Within GGA-PBEsol, Zn$_{2}$AuMn(110) surface (space group P4/mmm) (3.9 Å slab) is found to have a work function of 4.51 eV.
Within GGA-PBEsol, TlMo$_{3}$Se$_{3}$(0001) surface (space group P6$_{3}$/m) (4.5 Å slab) (remark: doubtful) is found to have a work function of 4.50 eV.